| formula | space group | theory | result |
|---|---|---|---|
| triclinic Au₅Si | P1, triclinic | r2SCAN meta-GGA | shortest Au–Si bond length 2.41 angstrom |
| VS2F5 | P1 | r²SCAN+U+rVV10 | shortest V–F bond length 1.74 angstrom; shortest S–F bond length 1.81 angstrom; NN S–S separation 1.86 angstrom |
| monoclinic IrP₄ | P2₁/c, monoclinic | r2SCAN meta-GGA | NN P–P separation 2.21 angstrom; shortest Ir–P bond length 2.38 angstrom |
| triclinic Ga₂₉Mn₆ | P1̄, triclinic | r2SCAN meta-GGA | NN Ga–Ga separation 2.38 angstrom; shortest Mn–Ga bond length 2.38 angstrom |